We ran DFT-PBEsol on Cu$_2$AuAgLa$_4$Se$_8$ in P2 (-1.5% uniaxial strain along [010]) and found that its lattice parameter along the a axis is 7.594 Å, its unit cell dimension b is 6.338 Å, its lattice parameter c is 7.750 Å, its volumetric mass density is 7.209 g/cm3, its mean nearest-neighbour distance is 2.592 Å and its shortest Cu nearest-neighbour distance is 2.395 Å. We ran DFT-PBEsol on zinc blende aluminium antimonide and found that its lattice parameter along the a axis is 6.169 Å, its volumetric mass density is 4.209 g/cm3 and its mean nearest-neighbour distance is 2.671 Å. Experimentally, it has a = 6.136 Å (zincblende, 298 K) and a density of 4218 kg/m³ (298 K). When MnCo4Ni11Al4 in P4/mmm is calculated with DFT-PBE, the lattice parameter along the a axis is 3.530 Å and the lattice parameter c is 18.10 Å. We ran DFT-PBEsol on SiO$_2$ (silicon(IV) oxide) in Ima2 (-3.6% biaxial strain in the (001) plane) and found that its lattice parameter along the a axis is 9.474 Å, its unit cell dimension b is 8.328 Å, its lattice parameter c is 5.140 Å, its volumetric mass density is 1.968 g/cm3, its mean nearest-neighbour distance is 1.611 Å and its shortest O nearest-neighbour distance is 1.602 Å. When unstrained SiO2 (phase not stated) is measured, the density is 2.6 g/cm³ (298 K). When Na$_2$Cs$_2$Sb$_2$O$_5$ in Cm (+2% biaxial strain in the (010) plane) is calculated with DFT-PBE, the lattice parameter along the a axis is 10.88 Å, the unit cell dimension b is 6.783 Å, the lattice parameter c is 7.983 Å, the volumetric mass density is 3.586 g/cm3, the mean nearest-neighbour distance is 2.201 Å and the shortest O nearest-neighbour distance is 1.932 Å. When ordered Sn$_{0.5}$Ge$_{0.5}$Se in R$\bar{3}$m is calculated with DFT-PBE, the lattice parameter along the a axis is 4.134 Å, the lattice parameter c is 20.34 Å, the volumetric mass density is 5.781 g/cm3, the mean nearest-neighbour distance is 2.894 Å, the shortest Ge nearest-neighbour distance is 2.859 Å and the d$_{max}$ from Ge to its first coordination shell is 2.859 Å. When W$_2$MoTaN$_4$ (tungsten molybdenum tantalum nitride) in P3m1 (-2.4% uniaxial strain along [1-100]) is calculated with DFT-PBEsol, the lattice parameter along the a axis is 2.801 Å, the lattice parameter c is 11.58 Å, the volumetric mass density is 14.55 g/cm3, the mean nearest-neighbour distance is 2.144 Å, the shortest Ta nearest-neighbour distance is 2.218 Å and the d$_{max}$ from Ta to its first coordination shell is 2.259 Å. When RuIr$_2$NbO$_8$ (ruthenium iridium niobium oxide) in Cmm2 is calculated with DFT-PBE, the lattice parameter along the a axis is 6.505 Å, the unit cell dimension b is 6.626 Å, the lattice parameter c is 6.226 Å, the volumetric mass density is 8.743 g/cm3, the mean nearest-neighbour distance is 1.992 Å and the shortest Ru nearest-neighbour distance is 1.979 Å. When Si$_6$C$_5$Ge in Cm is calculated with DFT-PBE, the lattice parameter along the a axis is 16.95 Å, the unit cell dimension b is 3.163 Å, the lattice parameter c is 5.653 Å, the volumetric mass density is 3.493 g/cm3, the mean nearest-neighbour distance is 1.932 Å and the β (conventional cell) is 109.1 °. When Li$_2$MgSnGe$_2$ (lithium magnesium tin germanide) in R3m is calculated with DFT-PBE, the lattice parameter along the a axis is 4.500 Å, the lattice parameter c is 22.06 Å, the volumetric mass density is 3.890 g/cm3 and the mean nearest-neighbour distance is 2.679 Å. When ZrSnAs2I2 in P2/m (+2% biaxial strain in the (100) plane) is calculated with PBE+D3(BJ), the lattice parameter along the a axis is 6.429 Å, the unit cell dimension b is 3.978 Å, the lattice parameter c is 7.032 Å, the volumetric mass density is 5.667 g/cm3, the mean nearest-neighbour distance is 2.782 Å and the shortest Zr nearest-neighbour distance is 2.715 Å. We ran DFT-PBEsol on CGeSi4 in Imm2 and found that its lattice parameter along the a axis is 3.587 Å, its unit cell dimension b is 3.593 Å, its lattice parameter c is 15.51 Å, its volumetric mass density is 3.273 g/cm3, its mean nearest-neighbour distance is 2.169 Å and its shortest Ge nearest-neighbour distance is 2.318 Å. When Li2TaNbO6 in Amm2 (-0.75% biaxial strain in the (100) plane) is calculated with DFT-PBEsol, the lattice parameter along the a axis is 5.650 Å, the unit cell dimension b is 6.513 Å, the lattice parameter c is 7.482 Å, the volumetric mass density is 4.628 g/cm3, the mean nearest-neighbour distance is 1.895 Å and the shortest Nb nearest-neighbour distance is 1.773 Å. We ran DFT-r2SCAN on ordered HfSnS$_{3.5}$Te$_{0.5}$ in Cm and found that its lattice parameter along the a axis is 12.86 Å, its unit cell dimension b is 7.474 Å, its lattice parameter c is 7.399 Å, its volumetric mass density is 5.300 g/cm3, its mean nearest-neighbour distance is 2.562 Å and its β (conventional cell) is 123.5 °. When the La-Ru-Pb compound LaRu$_3$Pb$_2$ in P6/mmm (at 3 GPa) is calculated with DFT-PBEsol, the lattice parameter along the a axis is 5.753 Å, the lattice parameter c is 4.208 Å, the volumetric mass density is 11.79 g/cm3, the mean nearest-neighbour distance is 2.787 Å, the shortest Ru nearest-neighbour distance is 2.681 Å and the d$_{max}$ from Ru to its first coordination shell is 2.877 Å. When GaAl$_2$N$_3$ (gallium aluminum nitride) in Cm (Cm order with 39% unlike pairs) is calculated with DFT-PBE, the lattice parameter along the a axis is 11.57 Å, the unit cell dimension b is 3.158 Å, the lattice parameter c is 7.477 Å, the volumetric mass density is 4.168 g/cm3, the mean nearest-neighbour distance is 1.911 Å and the β (conventional cell) is 104.8 °. We ran r²SCAN+rVV10 on ordered Sn$_{0.625}$Ge$_{0.375}$O in Imm2 (+0.75% biaxial strain in the (001) plane) and found that its lattice parameter along the a axis is 5.261 Å, its unit cell dimension b is 5.278 Å, its lattice parameter c is 18.50 Å, its volumetric mass density is 6.073 g/cm3, its mean nearest-neighbour distance is 2.114 Å and its shortest Ge nearest-neighbour distance is 2.065 Å. When Sc$_5$In$_2$N$_7$ (scandium indium nitride) in C2/m (C2/m order with 38% unlike pairs) is calculated with DFT-PBE, the lattice parameter along the a axis is 10.65 Å, the unit cell dimension b is 3.242 Å, the lattice parameter c is 9.713 Å, the volumetric mass density is 5.496 g/cm3, the mean nearest-neighbour distance is 2.238 Å and the β (conventional cell) is 95.70 °. We ran DFT-PBEsol on anti-CdI2-type dititanium monoxide (at 2 GPa) and found that its lattice parameter along the a axis is 2.943 Å, its lattice parameter c is 4.715 Å, its volumetric mass density is 5.246 g/cm3, its mean nearest-neighbour distance is 2.106 Å, its shortest O nearest-neighbour distance is 2.106 Å and its d$_{max}$ from O to its first coordination shell is 2.106 Å. In the lab, Ti2O (anti-CdI2 type, P-3m1) at ambient pressure shows a = 2.959 Å (298 K). In the lab, Ti2O (hexagonal, P-3m1) at ambient pressure shows a density of 5 g/cm³ (X-ray density). We ran DFT-PBE on a two-dimensional (2D) nanosheet of ordered GeS$_{0.5}$Se$_{0.5}$ and found that its lattice parameter along the a axis is 3.845 Å, its unit cell dimension b is 8.645 Å, its mean nearest-neighbour distance is 2.472 Å, its distance between the outermost atomic planes is 2.636 Å, its shortest Se nearest-neighbour distance is 2.549 Å and its d$_{max}$ from Se to its first coordination shell is 2.627 Å. When PtNiSi$_2$ (platinum nickel silicide) in Pmc2$_1$ is calculated with DFT-PBEsol, the lattice parameter along the a axis is 3.447 Å, the unit cell dimension b is 5.783 Å, the lattice parameter c is 5.348 Å, the volumetric mass density is 9.655 g/cm3, the mean nearest-neighbour distance is 2.318 Å and the shortest Si nearest-neighbour distance is 2.296 Å. When MgZnW2O8 in P2 (+0.5% uniaxial strain along [001]) is calculated with DFT-PBEsol, the lattice parameter along the a axis is 4.675 Å, the unit cell dimension b is 5.690 Å, the lattice parameter c is 4.955 Å, the volumetric mass density is 7.375 g/cm3, the mean nearest-neighbour distance is 1.882 Å and the shortest Mg nearest-neighbour distance is 2.068 Å. We ran DFT-r2SCAN on GeTa4C4Sn in P3m1 and found that its lattice parameter along the a axis is 3.547 Å, its lattice parameter c is 14.59 Å, its volumetric mass density is 10.06 g/cm3 and its mean nearest-neighbour distance is 2.144 Å. We ran DFT-PBEsol on HfNi$_2$Si$_2$ (hafnium nickel silicide) in I4/mmm and found that its lattice parameter along the a axis is 3.711 Å, its lattice parameter c is 9.604 Å, its volumetric mass density is 8.840 g/cm3, its mean nearest-neighbour distance is 2.365 Å, its shortest Hf nearest-neighbour distance is 2.863 Å and its d$_{max}$ from Hf to its first coordination shell is 3.034 Å.